First-principles data

Formula & Space group & Case & Functional & Remark & Result \\
\hline
Nb2O5 (amorphous) & - & reaction Nb-O + H2 → Nb-H + H-O of one molecule with one Nb-O bond, one bond chosen as representative, 1.89 Å long, coordination 7 O at the attacked Nb and 2 Nb at the leaving O, angle at that O 139° & PBE0-D3(BJ) on r2SCAN+rVV10 geometries & the same calculation in r2SCAN+rVV10 missed its lab check on reaction energies; a learned potential made the glass; other bonds change too; the search is unsure in glasses with a metal; reducing the cations instead may be far more favourable; the attacked bond doesn't fully break & overall reaction energy from the free gas molecule and guest-free glass to the product (negative if downhill) 0.98 eV \\
baddeleyite (zirconium(IV) oxide) & - & Ga_Zr-La_Zr complex, charge -1, spin 1/2, about C1 symmetry, nucleus: Zr with 7 O at 2.02 to 2.34 Å, 2.14 Å from the atom with the most spin & HSE & this charge is never the stable one; the isotropic part lacks core polarization & b(⁹¹Zr) (axial hf coupling, A∥ = a + 2b) -1.12 MHz \\
dissociation of adsorbed Al(C2H5)3 into adsorbed Al(C2H5)2 and C2H5 on the Al/Sc-terminated Al3Sc(111) surface bearing 2.5 cyclopentadienyl (Cp) per nm² & - & surface cell area 2.03 nm² & optB88-vdW//rev-vdW-DF2 & the same calculation in rev-vdW-DF2 missed its lab check on clean surfaces' barriers; the clean surface's cell may differ in width & coverage-induced shift of the transition-state energy from its clean-surface value, both relative to the gas phase 0.41 eV \\
Ti2N (dititanium nitride) & P4_2/mnm, No. 136 & calcium diffusion via vacancies, substitutional on the Ti site, paired with V_Ti & optB86b-vdW on r2SCAN geometries & the same calculation in r2SCAN missed its lab check & activation energy of diffusion at a fixed vacancy concentration 1.95 eV \\
tetragonal P42/nmc phase of HfO2 with Mg on 3.12% of the cation sublattice, 1.56% of O sites vacant for charge compensation and a further 1.56% vacant without compensation & - & unstressed, disorder represented by a single Hf31MgO62 quasirandom cell & DFT-LDA & the same calculation in r2SCAN+rVV10 missed its lab check; the cell is held, and may deform if free; linear only in small fields; functionals disagree widely; the atoms moved further after the cell was relaxed, which leaves some stress & average clamped static dielectric constant 54.1; lowest principal low-frequency permittivity at constant strain, electronic plus ionic 20.1; middle principal static relative permittivity at fixed strain 67.8; largest principal static dielectric constant at fixed strain 74.5 \\
amorphous In-Ga-Zn-O (In:Ga:Zn = 5:1:3) & - & O atom (bonded to 2 In and 1 Ga; 2.98 Å from the defect) at an O vacancy holding one H (charge +1; as H on metal; the missing O was bonded to 3 In and 1 Zn; nearest metals Zn at 1.9 Å, In at 2.1 Å, In at 2.2 Å, In at 2.8 Å and Zn at 3.0 Å) & r²SCAN & not checked against measurements; a learned potential made the glass; without the cell's charged background, about 0.2 eV higher per unit of positive charge; with the core hole its sign may differ & initial-state O 1s core-level binding energy shift relative to the O average in the defect-free film 0.20 eV; initial-state O 1s core-level shift (CLS) from the same atom's binding energy in the pristine structure 0.09 eV \\
splitting of surface-bound Si3H8 into adsorbed SiH3SiHSiH3 and one hydrogen adatom on the silicon-terminated (10-12) face of NbSi2 precovered with 5.2 iodine atoms per square nanometer & - & surface cell area 1.53 nm² & harmonic transition-state theory on r2SCAN+rVV10//rev-vdW-DF2 & the same calculation in rev-vdW-DF2 missed its lab check on clean surfaces' barriers; an adsorbed state may be short-lived; the layer rearranges into a higher form than its reference, and a lower one may exist & log10 of the rate constant of the forward reaction in s⁻¹ at 200 °C 7.6; log10 of the rate constant of the forward reaction in s⁻¹ at 300 °C 8.2; log10 of the rate constant of the forward reaction in s⁻¹ at 400 °C 8.7 \\
AlN (aluminium nitride) & - & Ca_Al-Ca_Al complex, charge +1, spin 3/2, about C1 symmetry, nucleus: Ca with 5 N at 2.16 to 2.73 Å, part of the defect, 2.28 Å from the atom with the most spin & r2SCAN on HSE06 geometries & the ground state is unsure & quadrupole coupling constant e²qQ/h of ⁴³Ca 3.21 MHz; atomic spin population (Voronoi partitioning) 0.062 electrons \\
bare Au(111) & - & surface Au atom (bonded to 9 Au, and to C of the adsorbate; 0.2 Å above the adsorbate-free surface's top heavy atom) beside the adsorbed product of the step AlMe3 → AlMe2* + Me*, coverage 0.86 per nm² & PBEsol ΔSCF on r2SCAN+rVV10 geometries & its lab check passed, but had no case like this; the real surface's full reconstruction is left out; the product may have lower forms & E_B(Au 4f7/2) (E_F = 0, calibrated to one experimental line) 83.93 eV; Au 4f7/2 binding energy shift relative to the substrate peak -0.01 eV \\
pristine bixbyite-type In2O3(111) & - & S atom (in SH; bonded to H, and to 2 In of the surface) of reacted H2S (split into SH (on In) and H (on O)), at a coverage of 0.56/nm² & PBEsol ΔSCF on r2SCAN+rVV10 geometries & not checked against measurements; other products may be lower & S 2p3/2 core-level shift with respect to S bound to 2 H atoms in gaseous H2S -2.78 eV \\
amorphous Ga-Zn oxide (Ga:Zn = 1:5) & - & Zn atom (bonded to 4 O; 3.53 Å from the defect) at an O vacancy (charge +2; the missing O was bonded to 2 Ga and 1 Zn; nearest metals Ga at 1.9 Å, Zn at 2.2 Å, Zn at 3.3 Å, Zn at 3.5 Å and Zn at 3.5 Å) & HSE06 on r2SCAN geometries & such values missed their lab check; a learned potential made the glass; includes a lasting rearrangement of the glass; the sign means little, as η is near 1 & ⁶⁷Zn quadrupolar coupling constant C_Q -22.8 MHz \\
HCO on PF3-precovered Ru(0001) (2.9 PF3/nm²) & - & surface cell area 1.02 nm² & r2SCAN+rVV10//rev-vdW-DF2 & the same calculation in rev-vdW-DF2 missed its lab check on clean surfaces; an adsorbed state may be short-lived & weakening of adsorption relative to the clean surface (positive if weaker) 0.01 eV \\
(101)-oriented alpha-cristobalite SiO2 with 4.9 Q3 Si-OH surface sites per nm² & - & band of the bend of OH bonded to Si (mixed with the Si-O stretch of OH bonded to Si; motion of the slab's own bonds; one mode per cell) at the reacting site before the step O-H* + RuCp2 → O-Ru(C5H5)* + CpH, cell area 1.6 nm² & rev-vdW-DF2 & such values missed their lab check in r2SCAN+rVV10 & harmonic frequency 976 cm⁻¹ \\
reactant complex of the gas-phase silylation Cu(acac)2 + SiHCl3 → Cu(SiCl3)(acac) + Hacac & - & doublet; Hacac: acetylacetone (enol), acac: acetylacetonate & ωB97X-D3(BJ) & - & Cu-O internuclear distance for the bond broken in going from reactants to products 1.93 Å; Cu–O Mayer BO (bond cleaved in the reaction) 1.15; H-Si internuclear distance for the bond broken in going from reactants to products 1.46 Å; H–Si Mayer BO (bond cleaved in the reaction) 0.94; d(Cu–Si) for the bond formed by the reaction 3.69 Å; copper-silicon bond order from Mayer analysis for the bond that the reaction forms 0.00 \\
corundum (aluminum(III) oxide) & - & C_O-Zn_Al complex, charge -1, spin 1, about C1 symmetry, nucleus: Al with 5 O at 1.86 to 1.97 Å and 1 C at 2.07 Å, 2.07 Å from the atom with the most spin & r2SCAN on HSE06 geometries & the isotropic part lacks core polarization & ²⁷Al isotropic hyperfine coupling constant 35.6 MHz; axial part b of the aluminum-27 hyperfine interaction (A∥ = A_iso + 2b) 5.78 MHz \\
amorphous ternary oxide containing indium and gallium in a mole ratio of 2 to 1 & - & O atom (bonded to 2 In and 1 Ga; 3.27 Å from the defect) at an O vacancy (charge 0; the missing O was bonded to 2 In and 1 Ga; nearest metals In at 1.7 Å, In at 1.9 Å, Ga at 2.0 Å, In at 3.6 Å and In at 3.8 Å) & HSE06 on r2SCAN geometries & such values missed their lab check; a learned potential made the glass & C_Q (e²qQ/h) of ¹⁷O -2.31 MHz \\